MgMnF$_6$ in #148, at 300 K by r²SCAN+U → phonon frequency below which 50% of the heat is carried 75 cm^-1, phonon frequency below which 90% of the heat is carried 301 cm^-1
Na2CeCdO4 in P2/m, monoclinic, at 300 K by r2SCAN → phonon frequency below which 50% of the heat is carried 61 cm^-1, phonon frequency below which 90% of the heat is carried 193 cm^-1
Ba$_4$In$_2$Se$_2$S$_5$ in #127, at 600 K by r²SCAN+rVV10 → phonon frequency below which 50% of the heat is carried 34 cm^-1, phonon frequency below which 90% of the heat is carried 91 cm^-1
NaYSiO$_4$ in #62, at 300 K by r2SCAN → phonon frequency below which 50% of the heat is carried 70 cm^-1, phonon frequency below which 90% of the heat is carried 168 cm^-1
Ti3P-type Nb3Si in P42/n, at 600 K by r2SCAN → phonon frequency below which 50% of the heat is carried 67 cm^-1, phonon frequency below which 90% of the heat is carried 132 cm^-1
Mg$_5$VO$_6$ in #12, at 300 K by r²SCAN+U → phonon frequency below which 50% of the heat is carried 141 cm^-1, phonon frequency below which 90% of the heat is carried 322 cm^-1
Nb$_2$O$_5$ in #19, at 600 K by r2SCAN → phonon frequency below which 50% of the heat is carried 53 cm^-1, phonon frequency below which 90% of the heat is carried 240 cm^-1
Ca$_2$N$_2$F in #15, at 300 K by r2SCAN → phonon frequency below which 50% of the heat is carried 88 cm^-1, phonon frequency below which 90% of the heat is carried 205 cm^-1